{"formula": "free-standing HfO2 slab (parent phase: cubic Fm-3m, orientation: (111), cation layers: 5)", "case": "at +3% biaxial strain, bare, held to its symmetry", "xc": "one-shot HSE06 on r²SCAN+rVV10 orbitals and geometries", "remark": "not checked against measurements; keeps its phase only while its symmetry is held; the k-mesh can miss a band edge", "ionisation energy (mean of both faces) [eV]": 7.62, "mean electron affinity of the two faces [eV]": 2.04, "calculated band gap (counting any surface states) [eV]": 5.59}
{"formula": "slab model of the monoclinic ZrO2 (100) surface (P21/c, free-standing, 6 cation layers)", "case": "with 1 × (O added as a peroxide) on each face per 28 Å² cell", "xc": "r²SCAN+rVV10", "remark": "not checked against measurements; the k-mesh can miss a band edge", "ionisation energy (mean of both faces) [eV]": 7.30, "mean electron affinity of the two faces [eV]": 3.67, "calculated band gap (counting any surface states) [eV]": 3.63}